layered hexagonal (held flat) AlN with Mg on 33.3% of the cation sites and V on 16.7% of the cation sites (stress-free, one quasi-random Al24Mg16V8N48 cell) was studied in PBEsol (remark: not checked against measurements), where its lattice constant a equals 3.401 Å and its lattice constant c equals 4.170 Å.
Within HSE06-D3//r2SCAN+rVV10, TiI4 adsorbed on hydroxylated α-cristobalite SiO2(101) with 4.9 single Si–OH groups per nm² (molecularly adsorbed at 0.61 per nm²) (remark: the same calculation in r2SCAN+rVV10 missed its lab check) is found to have an adsorption energy (negative if bound) of -0.98 eV.
The reaction MoO2Cl2 → MoO2Cl* + Cl* at a full inhibitor layer of 1,2,4-triazole (bound by triazole → C2H2N3* + ½ H2; 5.6 per nm²), less one molecule per cell, on clean TiN (100) facet (cell footprint 1.78 nm², gas pressure set to 10 Pa) was studied in transition-state theory on rev-vdW-DF2//r2SCAN+rVV10 (remark: not checked against measurements; its electronic state is in doubt; the product can fall back, so it assumes a further step that takes 1 s; with estimated vibrations), where its log10 of the net rate per site in s⁻¹, ignoring competing reactions (250 °C) equals 0.5, its log10 of the net rate per site in s⁻¹, ignoring competing reactions (400 °C) equals -2.8 and its log10 of the net rate per site in s⁻¹, ignoring competing reactions (550 °C) equals -4.9.
An O atom (bonded to 4 Zr at 2.08 to 2.73 Å; 1.8 Å into the amorphous ZrO2 from the interface) in a stack of non-crystalline ZrO2 layer over a non-crystalline Al2O3 underlayer was studied in r2SCAN ΔSCF on HSE06 geometries (remark: atoms' shifts narrowly missed their lab check; one small model of the interface), where its core-level O 1s binding-energy shift (relative to the mean line inside the amorphous ZrO2) equals -0.55 eV.
A C atom (in C4H10AlO; bonded to 3 H and C; 2.8 Å above the adsorbate-free surface's top heavy atom) of reacted AlMe2(OiPr) (split into C4H10AlO (on Mo) and CH3 (on Mo)) on uncovered (110) face of molybdenum (adsorbed at an areal density of 0.89/nm²) was studied in PBEsol ΔSCF on r2SCAN+rVV10 geometries (remark: not checked against measurements; other products may be lower), where its core-level C 1s binding-energy shift (relative to C bonded to 3 H and C in gaseous AlMe2(OiPr), after adding the adsorbate-free surface's work function) equals -0.85 eV.
the gas-phase reaction BCl2(OMe) → BHCl2 + HCHO was studied in transition-state theory on PBE0-D3(BJ) (remark: not checked against measurements), where its log10 of the high-pressure rate constant in s⁻¹ (200 °C) equals -17.6, its log10 of the high-pressure rate constant in s⁻¹ (300 °C) equals -12.2 and its log10 of the high-pressure rate constant in s⁻¹ (400 °C) equals -8.4.
Within r2SCAN-D4//ωB97X-D3(BJ), the gas-phase dissociative ionization e⁻ + OsO2Cl2 → OsO2Cl + Cl⁺ + 2 e⁻ (remark: not checked against measurements) is found to have a thermochemical threshold energy at 0 K of 15.64 eV.
Within HSE06 on r2SCAN geometries, an O atom (bonded to 2 In and 1 Zn; to 2 In and 2 Zn without the defect; 2.31 Å from the defect) at an O vacancy (charge +2; the missing O was bonded to 2 In and 1 Ga; nearest metals In at 2.1 Å, In at 2.3 Å, Ga at 2.7 Å, Ga at 3.3 Å and Ga at 3.9 Å) in low-density amorphous InGaZnO4 (4.75 g/cm³) (remark: such values missed their lab check; a learned potential made the glass) is found to have a quadrupole coupling C_Q of ¹⁷O of 4.11 MHz.
Within rev-vdW-DF2 on r2SCAN+rVV10 geometries, Ca adatom on a free-standing 1H-MoS2 monolayer containing a single top-layer S vacancy (remark: the same calculation in r2SCAN+rVV10 missed its lab check; an electronic state is unsure) is found to have an energy relative to the free atom (at the transition state for passing through) of 3.56 eV and an energy relative to an adatom on the pristine sheet (at the transition state for passing through) of 4.91 eV.
Within ωB97M-V//r2SCAN+rVV10, the reaction Zn* + F* + Hacac(g) → Zn(acac)* + HF(g) at a top Zn atom (originally bonded to 5 F) on ZnF2(110) (1.65 nm² cell) (remark: not checked against measurements) is found to have a reaction energy of the ligand's uptake of -0.49 eV.
The etch step (*N)2(*NH)SiCl + H2O(g) → (*N)2(*NH)Si(OH) + HCl(g) (H2O replacing Cl) on (0001) surface of β-Si3N4 terminated by Cl (6.0 nm⁻²) and NH (6.0 nm⁻²) (in-plane cell area of 1.50 nm²) was studied in transition-state theory on HSE06-D3(BJ)//r2SCAN+rVV10 (remark: r2SCAN+rVV10 missed its lab check on barriers), where its log10 of the rate of crossing the barrier in s⁻¹ (from the gas at 1 Torr, per free site, 25 °C) equals -20.7, its log10 of the rate of crossing the barrier in s⁻¹ (from the gas at 1 Torr, per free site, 250 °C) equals -11.1, its log10 of the rate of crossing the barrier in s⁻¹ (from the gas at 1 Torr, per free site, 600 °C) equals -5.9 and its log10 of the rate constant of crossing the barrier in s⁻¹ (from the adsorbed state, 25 °C) equals -14.3.
Within r2SCAN, diffusion of the W vacancy along the (211) twin boundary in C11b WSi2 (remark: not checked against measurements; may depend on the cell's width) is found to have a segregation energy from the same defect in bulk WSi2 (negative if bound) of -0.54 eV.
an unsupported 6-cation-layer (001) slab cleaved from ferroelectric o-HfO2 (Pca21) (polar axis c, 1×2 cell, with 2 × (OH⁻ added on the positive face and H⁺ added on the negative face), doped with 1 Ta for Hf and 1 N for O per 52 Å² cell, dopants in the middle layers) was studied in LDA on r2SCAN+rVV10 geometries (remark: not checked against measurements; sensitive to the arrangement of H; its sign can depend on which middle layer the dopants took), where its change on doping in the vacuum-level step (polarization's positive face minus polarization's negative face) equals -0.12 eV.
the reaction CH3CH2CH3* → CH3CH2CH2* + H* on Rh(211) was studied in rev-vdW-DF2 (remark: not checked against measurements), where its reaction energy (each species adsorbed separately) equals -0.26 eV.
Magnesium replacing aluminum in monoclinic Al7BN8 (Cm, No. 8) (ordered alloy, 4b site with 4 N nearest neighbors at an average distance of 1.90 Å, chemical potentials set to those of the pure elements) was studied in rev-vdW-DF2 with HSE06 band edges (remark: a lower state may be missing; not checked against measurements), where its formation energy with Fermi level in mid gap equals 1.75 eV and its most stable charge with Fermi level in mid gap equals -1 e.
the electron-attachment-induced cleavage of vapor-phase CHBrI2 into neutral CHBrI and the atomic iodine anion was studied in r2SCAN-D4//ωB97X-D3(BJ) (remark: not checked against measurements), where its thermochemical threshold energy at 0 K equals -1.28 eV.
Ge (Fd-3m) substitutionally doped with 1.4×10²¹ cm⁻³ Te (3.12 at.%) (periodic dopants in the neutral charge state, undoped r2SCAN lattice vectors, spin-orbit effects omitted, bottom of the conduction band taken at L) was studied in LAK on r2SCAN geometries (remark: not checked against measurements), where its shift on doping of the lowest level into which the conduction band edge splits equals -0.538 eV, its spectral weight of the lowest level into which the conduction band edge splits equals 22 %, its shift on doping of the second-lowest level into which the conduction band edge splits equals -0.097 eV and its spectral weight of the second-lowest level into which the conduction band edge splits equals 74 %.
Sn on As's site in In3AlAs4 (P-43m) (an ordered alloy) was studied in r2SCAN+rVV10 (remark: this charge state isn't settled), where its distance from the Sn atom to its nearest neighbour, Al (charge +1) equals 2.62 Å and its displacement of the Sn atom from the lattice site (charge +1) equals 0.13 Å.
Ir on Si's site paired with one Si vacancy in IrSi (Pnma) was studied in RPBE + transition-state theory with r2SCAN vibrations (remark: the same calculation in r2SCAN missed its lab check on diffusion in compounds; the perfect crystal would probably distort at 0 K; a lower path may exist; the crystal distorts easily, so it may depend on the cell), where its log10 of the defect's own diffusion coefficient in cm²/s at 300 °C (along a) equals -15.5.
One H2O molecule in amorphous Si4O5N2 was studied in transition-state theory on r2SCAN on r2SCAN+rVV10 geometries (remark: not checked against measurements; a learned potential made the glass; may hold only below about 10^2 Pa; for the intact gas, which may also react with the glass; uncertain by an order of magnitude or more; a real film may be far more permeable; in some cells a lower path may be missing, or the top is approximate, as no saddle converged), where its log10 of the permeability in mol/(m s Pa) (dilute gas, 25 °C, median over 5 cells) equals -32.1.
Co substituting for Si at the coincidence interface of B20 CoSi(001) with Ti(0001) (1.15 nm² per antisite atom, 6:15 coincidence of surface unit cells, 0° in-plane rotation, strain in Ti of 3.4% and -0.5%) was studied in PBEsol (remark: the same calculation in r2SCAN missed its lab check; an idealized interface, with no sites tried inside the Ti; the partner has distorted; a lower structure may exist; the interface was relaxed in a higher electronic state; the conductor would break within itself first), where its Rice-Wang change in the work of separation per antisite atom (negative if embrittling) (antisite atom on the Ti fracture surface) equals 1.52 eV.
Boron replacing molybdenum in 3R-molybdenum disulfide (R3m, No. 160) (Δμi = 0 for all elements, relative to the elemental phases) was studied in r2SCAN+rVV10 with HSE06 band edges (remark: not checked against measurements), where its formation energy with Fermi level in mid gap equals 5.01 eV and its most stable charge with Fermi level in mid gap equals -1 e.
Within r2SCAN+rVV10 on rescaled rev-vdW-DF2 geometries, N in place of one Ta atom 0.9 Å below the N-terminated ε-TaN(10-11) surface (nitrogen relaxes away from the ideal site) (remark: the same calculation in rev-vdW-DF2 missed its lab check on pure metals; metastable, as a structure with a displaced host atom lies over 1 eV lower) is found to have a substitution energy (N taken from gaseous NH3 minus 3/2 H2, Ta returned to solid Ta) of 4.33 eV and a segregation energy (from the like site 3.3 Å deep, negative if this site is favored) of -1.94 eV.
Si–Si bond breaking by H3PO4 attack on SiH(SiH3)2-SiH3 in water (cluster model for Si) (explicit solvation by 3 extra waters, 1 molar etchant, direct channel, not via an adduct) was studied in LC-ωPBE-D3(BJ)/SMD//B3LYP-D4 (remark: this method missed its lab check; the change with temperature is unreliable), where its log10 of the Eyring rate per bond in s⁻¹ (80 °C, 1 mol/L of etchant) equals -11.7 and its log10 of the Eyring rate per bond in s⁻¹ (160 °C, 1 mol/L of etchant) equals -9.1.
O_Ti defect at a depth of 4.6 Å in Si/Ti-terminated C54-TiSi2(131) (c > b > a cell setting, O does not stay on the site when relaxed) was studied in r2SCAN+rVV10 on rescaled rev-vdW-DF2 geometries (remark: the same calculation in rev-vdW-DF2 missed its lab check on pure metals), where its substitution energy (O taken from gaseous H2O minus H2, Ti returned to solid Ti) equals 3.52 eV.
Within rev-vdW-DF2, an ordered monolayer of the phosphonic acid C12H11O3P (R-PO(OH)2 → RPO3H* + ½ H2, R = biphenyl-4-yl) on clean W(110) single-crystal surface (packing density 4.72 molecules/nm², 2 per supercell) is found to have a mean number of bonds to the surface of 3 per molecule and a mean bond length from the molecule's O to the surface's W of 2.24 Å.
the gas-phase reaction LiMe → Li + Me was studied in a collision-limit estimate on PBE0-D3(BJ) (remark: not checked against measurements), where its log10 of an upper bound on the high-pressure rate constant in s⁻¹ (200 °C) equals -4.4, its log10 of an upper bound on the high-pressure rate constant in s⁻¹ (300 °C) equals -0.9 and its log10 of an upper bound on the high-pressure rate constant in s⁻¹ (400 °C) equals 1.6.
Bis(ethylcyclopentadienyl)ruthenium adsorbed on a full inhibitor layer of butanethiol (bound by BuSH + OH* → C4H9S* + H2O; 3.3 per nm²) on amorphous HfO2 surface with an OH density of 6.7 nm⁻² (cell footprint 1.19 nm², gas pressure set to 10 Pa) was studied in transition-state theory on r2SCAN+rVV10 (remark: not checked against measurements; one patch of a glass that a learned potential made; with estimated vibrations), where its log10 of the equilibrium fractional coverage by the intact molecule, ignoring reactions (250 °C) equals -7.4.
Within LC-ωPBE-D3(BJ)/SMD//B3LYP-D4, Ge-H scission by OH⁻ (aq., GeH(SiH3)(OH)-H cluster for SiGe) (associative pathway, 3 additional explicit waters, etchant concentration 1 mol/L) (remark: this method missed its lab check) is found to have a Gibbs energy of the reactant complex relative to the separated reactants (25 °C) of 16.5 kJ/mol, a Gibbs energy of the first transition state relative to the separated reactants (Ge-O forms and H transfer, 25 °C) of 44.5 kJ/mol, a Gibbs energy of the first intermediate relative to the separated reactants (adduct, 25 °C) of 39.3 kJ/mol, a Gibbs energy of the second intermediate relative to the separated reactants (with the bond broken and a new group on the center, 25 °C) of 93.7 kJ/mol, a Gibbs energy of the third transition state relative to the separated reactants (H transfer, 25 °C) of 99.8 kJ/mol and a Gibbs energy of the product complex relative to the separated reactants (25 °C) of 13.3 kJ/mol.
Al on Ge's site in rutile GeO2 (P42/mnm) (charge -1, no free-carrier scattering, 1e20 defects/cm³, averaged over directions) was studied in PBEsol (partly with r2SCAN force constants) + T-matrix and Boltzmann transport (remark: the same calculation in r2SCAN missed its lab check on dopants that give free carriers; the defect's scattering is probably a little low), where its lattice thermal conductivity at 300 K (with only the defect's force-constant change) equals 43.4 W/(m K).
the reaction TaH3(Cp)* → TaH3* + (Cp)* on Si-terminated TaSi2(10-12) was studied in optB88-vdW//rev-vdW-DF2 (remark: this method puts whole depositions too far uphill; the surface itself rearranges), where its reaction energy (each species adsorbed separately) equals 1.39 eV.
Within r2SCAN, a vacant palladium site in hexagonal palladium silicide (P-62m, No. 189) (crystallographic position 3g, occupied by Pd in the ideal crystal) (remark: the crystal distorts easily, so it may depend on the cell) is found to have a relaxation volume (180-site supercell) of -3.0 Å³ and a distance from the vacant site to the nearest Si atom of 2.59 Å.